First-principles data

Q: What does SCAN+rVV10 give for Ni3Ge(100) surface (I4/mmm) (9.0-Å-thick slab)?
A: The density of states N(E) averaged over approximately EF ± 0.2 eV is 0.941 states/eV per atom.

Q: What does AM05 give for ZrTa2Nb3 (P4/mmm) (remark: doubtful: it includes the strain energy of another functional's geometry)?
A: The enthalpy of formation is 0.05 eV/atom.

Q: What does DFT (r2SCAN) give for InCu3Au (Imma)?
A: The lattice parameter along the a axis is 4.121 Å, the lattice parameter b is 5.565 Å, the c is 12.78 Å, the crystallographic density Dx is 11.39 g/cm^3, the average distance from each atom to its closest neighbor is 2.576 Å and the minimum distance between any two atoms is 2.470 Å.

Task: estimate the DFT (r2SCAN) result for Hg substituting for Ga in Ti4GaC2S (P-6m2) (1 in 4).
Answer: density of states N(E) averaged over approximately EF ± 0.4 eV 0.351 states/eV per atom

Task: estimate the DFT (PBEsol) result for a neutral native tellurium interstitial in Ge6SSe4Te (P1) (24-atom simulation cell).
Answer: calculated electronic gap between occupied and empty levels 0.000 eV

Task: estimate the optB88-vdW result for a neutral Na-on-Ca antisite in NaCaLuH6 (P-6) (54-atom cell, from the pure elements) (remark: doubtful: it includes the strain energy of another functional's geometry).
Answer: ΔEf 3.73 eV

Task: estimate the r²SCAN+D3(BJ)-ATM result for a neutral native sulfur interstitial in Zn7S5SeTe (R3m) (pure-element reservoirs, 42-atom supercell) (remark: doubtful: it includes the strain energy of another functional's geometry).
Answer: ΔEf 1.05 eV

Q: What does HISS give for a 2D form of Ga6Te5Se?
A: The calculated maximum bandgap in the neighbourhood of the Fermi energy is 2.471 eV and the calculated electronic gap between occupied and empty levels is 2.471 eV.

Task: estimate the hybrid DFT (HSE06) result for a substitutional sulfur impurity at the fluorine site (next to 1 Bi and 1 Zn) in Bi2ZnF8 (C2/m) (1 of 32 replaced).
Answer: lattice parameter along the a axis 10.02 Å, lattice parameter b 7.291 Å, c 4.898 Å, mean dopant-site bond length (CN = 2) 2.477 Å and ΔV/V (per-atom volumes) 2.067 %

Task: estimate the HSEsol result for HgScRbBr6(11-20) surface (P312) (7.1-Å-thick slab).
Answer: calculated Eg 3.83 eV

Task: estimate the r²SCAN+rVV10 result for a neutral Li vacancy in LiMgFeO3 (C2) (36-atom cell).
Answer: total magnetic moment per cell 1 Bohr magnetons and maximum site-projected spin moment 3.971 Bohr magnetons

Q: What does hybrid DFT (HSE06) give for a neutral N vacancy in La2RhNiB2N2 (P-4m2) (32-atom cell)?
A: The density of states N(E) averaged over approximately EF ± 0.4 eV is 0.251 states/eV per atom.

Task: estimate the DFT (PBEsol) result for Fe2RuBa3O9 (P-3m1).
Answer: calculated Eg 0.00 eV

Task: estimate the hybrid DFT (HSE06) result for a substitutional chlorine impurity at the bromine site in CaHSBr (P63mc) (1 of 18 replaced).
Answer: calculated maximum bandgap in the neighbourhood of the Fermi energy 5.358 eV and calculated electronic gap between occupied and empty levels 5.358 eV

Q: What does hybrid DFT (HSE06) give for the (100) surface of In3Ga2Sb5 (I-4m2) (6.7 Å film)?
A: The calculated min. direct gap is 0.706 eV.

Task: estimate the r²SCAN-L result for a neutral vacancy on the tungsten sublattice (next to 2 Ti and 6 W) in W7Ti (Im-3m) (32-atom simulation cell).
Answer: density of states N(E) averaged over approximately EF ± 0.4 eV 0.594 states/eV per atom

Task: estimate the DFT (PBEsol) result for the (010) surface of TlSbO4 (Cmmm) (10.8 Å film).
Answer: valence band maximum below the vacuum level 7.33 eV

Task: estimate the HSE12s result for Mo3V(010) surface (Immm) (6.5-Å-thick slab) (remark: doubtful: it includes the strain energy of another functional's geometry).
Answer: specific surface energy 3.46 J/m^2

Task: estimate the WC result for a (110)-oriented film of TlSr (approximately 8 Å thick, with Li on the outermost Sr sites).
Answer: density of states N(E) averaged over approximately EF ± 0.2 eV 0.737 states/eV per atom

Q: What does DFT (r2SCAN) give for Au3Ag5 (Pmm2)?
A: The crystallographic density Dx is 13.48 g/cm^3, the average distance from each atom to its closest neighbor is 2.897 Å, the lattice parameter along the a axis is 2.918 Å, the lattice parameter b is 5.835 Å, the c is 8.174 Å and the average bond length from Au to its 11 closest atoms is 2.912 Å.

Q: What does DFT (PBEsol) give for a 2D form of TiHfSSe3?
A: The E_vac − EF is 5.38 eV.

Q: What does evGW0@r²SCAN give for a neutral vacancy on the oxygen sublattice (site 1 of 3) in Mo2Ag6O7F3Cl (P3m1) (38-atom simulation cell)?
A: The calculated maximum bandgap in the neighbourhood of the Fermi energy is 3.241 eV and the calculated electronic gap between occupied and empty levels is 3.241 eV.

Q: What does DFT (PBEsol) give for PtWNb6(100) surface (I4/mmm) (6.9-Å-thick slab)?
A: The specific surface energy is 2.58 J/m^2.

Q: What does rev-vdW-DF2 give for a substitutional phosphorus impurity at the selenium site (site 1 of 5) in MoW3S3Se5 (P3m1) (1 of 15 replaced)?
A: The calculated maximum bandgap in the neighbourhood of the Fermi energy is 0.297 eV and the calculated electronic gap between occupied and empty levels is 0.000 eV.

Task: estimate the DFT (r2SCAN) result for As substituting for Ge in Ca3PdAl3Ge2 (P31m) (1 in 6).
Answer: lattice parameter along the a axis 6.967 Å, c 4.360 Å, mean dopant-site bond length (CN = 9) 2.940 Å and ΔV/V (per-atom volumes) -0.121 %

Task: estimate the DFT (r2SCAN) result for a (110)-oriented film of PbSbO2I (slab thickness of about 11 Å, indexed in the ordered cell, I atoms nearest the surface replaced with Cl).
Answer: valence band maximum below the vacuum level 5.94 eV

Task: estimate the DFT (r2SCAN) result for a neutral Te vacancy (site 2 of 4) in HgZn2SeTe2 (Pm) (24-atom cell).
Answer: average outward displacement of the defect's nearest neighbors -0.419 Å and max. displacement of host atoms 2.978 Å

Task: estimate the DFT (LDA) result for a neutral aluminum-on-nitrogen antisite in Al3Y9N2 (P-3m1) (28-atom simulation cell).
Answer: density of states N(E) averaged over approximately EF ± 0.4 eV 0.691 states/eV per atom

Task: estimate the BEEF-vdW result for InZnSc(11-20) surface (P63mc) (8.9-Å-thick slab).
Answer: E_vac − EF 4.46 eV

Q: What does r²SCAN+SOC give for a neutral Rh-on-Cu antisite (site 3 of 3) in RhCu5 (Cmmm) (36-atom cell)?
A: The density of states N(E) averaged over approximately EF ± 0.4 eV is 0.590 states/eV per atom.

Task: estimate the r²SCAN+SOC result for a neutral vacancy on the aluminum sublattice in AlIn5 (Cmmm) (aluminum-rich, 36 atoms/cell) (remark: doubtful: the cells may differ in a second way, such as a distortion that only some of them made, so their differences needn't come from the stated change).
Answer: ΔEf -0.55 eV

Task: estimate the OFR2 result for a neutral vacancy on the iridium sublattice (site 3 of 3) in RhIr3 (C2/m) (32-atom simulation cell).
Answer: density of states N(E) averaged over approximately EF ± 0.4 eV 1.094 states/eV per atom